Calculated properties

β-Si3N4(0001) termination carrying 6.0 NH2 + 6.0 NH per nm², F atom (bonded to N of the surface) of reacted ClF3 (split into ClF2 (with no bond to the surface) and F (on N)), coverage 0.67 per nm²
functional: r²SCAN ΔSCF on r²SCAN+rVV10 geometries
remark: its lab check passed, but had no case like this; other products may be lower; less sure, as electrons probably drifted into a level that the hole pulls down
core-level F 1s binding energy (from the vacuum level of the adsorbate-free surface, calibrated to one measured line): 690.77 eV

a-SiO2 with OH coverage of 4.1 nm⁻², F atom (bonded to Ta; F-Ta 1.87 Å; one of 4 alike) of intact adsorbed TaF5, coverage 0.69 per nm²
functional: r²SCAN ΔSCF on r²SCAN+rVV10 geometries
remark: its lab check passed, but had no case like this; one small patch, and a learned potential made the glass; the surface is metastable, as it has a lower form
core-level F 1s binding energy (from the vacuum level of the adsorbate-free surface, calibrated to one measured line): 691.48 eV

adsorbate-free Ru (0001) facet, F atom (bonded to Ta; F-Ta 1.88 Å) of intact adsorbed TaF5, coverage 0.99 per nm²
functional: PBEsol ΔSCF on r²SCAN+rVV10 geometries
remark: its lab check passed, but had no case like this; a charge-transfer final state, so the main line may lie higher
core-level F 1s binding energy (from the Fermi level, calibrated to one measured line): 684.06 eV

bare a-InGaZnO4 surface, F atom (bonded to Zn and In of the surface) of reacted HF (split into F (on In and Zn) and H (on O)), coverage 0.86 per nm²
functional: HSE06 ΔSCF on r²SCAN+rVV10 geometries
remark: its lab check passed, but had no case like this; one small patch, and a learned potential made the glass; other products may be lower
core-level F 1s binding energy (from the vacuum level of the adsorbate-free surface, calibrated to one measured line): 690.72 eV

Mo(110), with half a layer of O in threefold hollows (2×1), F atom (bonded to B; one of 2 alike) of intact adsorbed BF3, coverage 0.89 per nm²
functional: PBEsol ΔSCF on r²SCAN+rVV10 geometries
remark: its lab check passed, but had no case like this
core-level F 1s binding energy (from the Fermi level, calibrated to one measured line): 685.73 eV

adsorbate-free W (110) facet, F atom (in F4Mo; bonded to Mo, and to W of the surface; one of 3 alike) of reacted MoF6 (split into F4Mo (on W) and 2 × F (on W)), coverage 0.88 per nm²
functional: RPBE ΔSCF on r²SCAN+rVV10 geometries
remark: its lab check passed, but had no case like this; other products may be lower
core-level F 1s binding energy (from the Fermi level, calibrated to one measured line): 684.51 eV

amorphous HfO2 with 6.7 OH per nm², F atom (bonded to W) of intact adsorbed WF6, coverage 0.84 per nm²
functional: HSE06 ΔSCF on r²SCAN+rVV10 geometries
remark: its lab check passed, but had no case like this; one small patch, and a learned potential made the glass; partly dissociated, with a bond stretched by over 18%; a bond of the surface opens
core-level F 1s binding energy (from the vacuum level of the adsorbate-free surface, calibrated to one measured line): 689.14 eV

F-terminated Si(100)-(2×1) (one F per dimer atom), surface F atom (bonded to Si, and to Al of the adsorbate; level with the adsorbate-free surface's top heavy atom) beside reacted AlMe3 (split into C2H6AlF (with F from the slab, on F) and CH3 (on Si)), coverage 0.85 per nm²
functional: PBEsol ΔSCF on r²SCAN+rVV10 geometries
remark: its lab check passed, but had no case like this; other products may be lower
core-level F 1s binding energy (from the vacuum level of the adsorbate-free surface, calibrated to one measured line): 692.78 eV

a-Al2O3 with OH coverage of 7.2 nm⁻², F atom (bonded to Ti, and to Al of the surface) of intact adsorbed TiF4, coverage 0.90 per nm²
functional: HSE06 ΔSCF on r²SCAN+rVV10 geometries
remark: its lab check passed, but had no case like this; one small patch, and a learned potential made the glass; the surface is metastable, as it has a lower form; partly dissociated, with a bond stretched by over 18%; a bond of the surface opens
core-level F 1s binding energy (from the vacuum level of the adsorbate-free surface, calibrated to one measured line): 690.02 eV

TiN(100) (clean surface), F atom (in C5H2F5O2; bonded to C; one of 4 alike) of reacted hexafluoroacetylacetone (enol) (split into C5H2F5O2 (on Ti) and F (on Ti)), coverage 0.86 per nm²
functional: RPBE ΔSCF on r²SCAN+rVV10 geometries
remark: its lab check passed, but had no case like this; other products may be lower
core-level F 1s binding energy (from the Fermi level, calibrated to one measured line): 688.80 eV

AlN(10-10) (clean surface), F atom (bonded to Al of the surface; F-surface Al 1.66 Å) of reacted NF3 (split into N (on N) and 3 × F (on Al)), coverage 1.08 per nm²
functional: r²SCAN ΔSCF on r²SCAN+rVV10 geometries
remark: its lab check passed, but had no case like this; other products may be lower
core-level F 1s binding energy (from the vacuum level of the adsorbate-free surface, calibrated to one measured line): 688.40 eV

a-Al2O3/a-InGaZnO4 stack, added F atom (bonded to 2 Al at 1.83 to 1.98 Å with an angle of 134°; 0.1 Å into the amorphous Al2O3 from the interface) at an O vacancy with added 2 F (charge 0; 0.5 Å into the amorphous Al2O3 from the interface) in a stack
functional: HSE06 ΔSCF
remark: atoms' shifts narrowly missed their lab check; one small model of the interface; includes a wider rearrangement of the stack; atoms move off their sites
core-level F 1s binding energy (from the valence band maximum of amorphous InGaZnO4, calibrated to one measured line): 683.08 eV

NiAl(110) (clean surface), F atom (bonded to Al and Ni of the surface; one of 2 alike) of reacted SF4 (split into S (on Al and Ni), 2 × F (on Al and Ni) and 2 × F (on Al)), coverage 1.08 per nm²
functional: PBEsol ΔSCF on r²SCAN+rVV10 geometries
remark: its lab check passed, but had no case like this; other products may be lower
core-level F 1s binding energy (from the Fermi level, calibrated to one measured line): 684.23 eV

bare RuAl(110), F atom (bonded to Ti, and to Al of the surface; one of 2 alike) of intact adsorbed TiF4, coverage 1.00 per nm²
functional: RPBE ΔSCF on r²SCAN+rVV10 geometries
remark: its lab check passed, but had no case like this
core-level F 1s binding energy (from the Fermi level, calibrated to one measured line): 684.53 eV

model 3 of the polar SiO2/4H-SiC interfaces, added F atom (bonded to 1 Si at 1.60 Å; 0.9 Å into the amorphous SiO2 from the interface at the Si face (0001) of 4H-SiC) at a Si dangling bond (backed by three C) with added F (charge 0; 0.1 Å into the amorphous SiO2 from the interface at the Si face (0001) of 4H-SiC) in a stack
functional: r²SCAN ΔSCF on HSE06 geometries
remark: atoms' shifts narrowly missed their lab check; one small model of the interface
core-level F 1s binding energy (from the valence band maximum of 4H-SiC, calibrated to one measured line): 684.70 eV

adsorbate-free Rh (111) facet, F atom (bonded to N; one of 3 alike) of intact adsorbed NF3, coverage 1.01 per nm²
functional: PBEsol ΔSCF on r²SCAN+rVV10 geometries
remark: its lab check passed, but had no case like this; at best metastable, as a reacted form is lower
core-level F 1s binding energy (from the Fermi level, calibrated to one measured line): 685.48 eV

gaseous trifluoroacetylacetone (enol) (Htfac), F atom (bonded to C; one of 3 alike), isolated molecule
functional: HSE06 ΔSCF on r²SCAN+rVV10 geometries
core-level F 1s binding energy (from the vacuum level, calibrated to one measured line): 693.98 eV
core-level F 1s binding-energy shift (relative to F bonded to H in gaseous HF): -0.33 eV

amorphous Si2N2O with 1.7 NH2, 3.4 OH and 3.4 NH per nm², F atom (in C5HF6O2, which has no bond to the surface; bonded to C; one of 6 alike) of reacted hexafluoroacetylacetone (enol) (split into C5HF6O2 (with no bond to the surface) and H (on N)), coverage 0.85 per nm²
functional: r²SCAN ΔSCF on r²SCAN+rVV10 geometries
remark: its lab check passed, but had no case like this; one small patch, and a learned potential made the glass; the surface is metastable, as it has a lower form; other products may be lower
core-level F 1s binding energy (from the vacuum level of the adsorbate-free surface, calibrated to one measured line): 692.52 eV